SOGGA run on CaF2 (P-62m, hexagonal), neutral calcium vacancy defect (VCa) (site 1 of 2), supercell size: 27 atoms finished: M_tot per cell = 2 Bohr magnetons, highest spin moment of any atom = 0.217 Bohr magnetons
N12 run on Na3LaCl6 (R-3, rhombohedral), neutral sodium vacancy defect (VNa) (site 1 of 2), supercell size: 30 atoms finished: M_tot per cell = 1 Bohr magnetons, highest spin moment of any atom = 0.122 Bohr magnetons
GW (G0W0 from PBEsol) run on RbSbTe2 (R3m, rhombohedral), (11-20) facet, d_slab = 6.7 Å finished: computed energy gap = 1.94 eV
MACE-MPA-0 (machine-learned potential) run on TaSn2S4Se2 (C2/m, monoclinic), 2D sheet, number of layers: 1 (remark: doubtful: it includes the strain energy of another functional's geometry) finished: E_form = -0.53 eV per atom
HSE run on Cd5S3Te2 (Cm) finished: computed widest gap in the density of states around EF = 1.321 eV, computed energy of the lowest unoccupied state relative to the highest occupied state = 1.321 eV; vs expt.: CdS0.6Te0.4 (alloy): optical gap 1.54 eV (film, direct allowed transition, Tauc plot)
DD-RSH-CAM run on Sr2TaN3 (C2/c, monoclinic) finished: computed widest gap in the density of states around EF = 4.054 eV, computed energy of the lowest unoccupied state relative to the highest occupied state = 4.054 eV
r2SCAN-L run on Cu2CrS4, 2D sheet finished: conduction band minimum below the vacuum level = 5.12 eV
HSE run on MgTe (P4_2/mnm, tetragonal), (100) facet, d_slab = 15.5 Å finished: ionization potential = 6.64 eV
r2SCAN+SOC run on V7Rh (I4/mmm, tetragonal), (100) facet, d_slab = 10.4 Å finished: computed energy gap = 0.00 eV
PET-OMat-S (machine-learned potential) run on Y3Ru2Zn (P4/mmm, tetragonal) finished: average volume per atom = 20.9 Å³ per atom
SevenNet-0 (machine-learned potential) run on Sc6Au5Ag (Cmmm, orthorhombic), (010) facet, d_slab = 7.2 Å finished: surface energy = 0.78 J m⁻²
r²SCAN run on AgAuCuSn (P21/m), (100) surface, 10.2 Å film (remark: doubtful) finished: DOS within ~0.2 eV of EF = 0.388 states/eV per atom
HSE run on Ba2SrAl2As4 (P-1, triclinic), neutral arsenic vacancy defect (VAs) (7-fold site), supercell size: 36 atoms finished: computed widest gap in the density of states around EF = 0.845 eV, computed energy of the lowest unoccupied state relative to the highest occupied state = 0.000 eV
MACE-MPA-0 (machine-learned potential) run on Dy2CuGa (P4/mmm, tetragonal), (110) facet, d_slab = 4.9 Å (remark: not the ground state) finished: surface energy = 0.90 J m⁻²
GGA-PBEsol run on MgZr3Co2 (P4/mmm), (101) surface, 5.9 Å film finished: highest spin moment of any atom = 0.000 Bohr magnetons
CHGNet 0.3.0+D3(BJ) (machine-learned potential) run on LuNbO4 (C2/m, monoclinic), (001) facet, d_slab = 13.5 Å finished: surface energy = 1.08 J m⁻²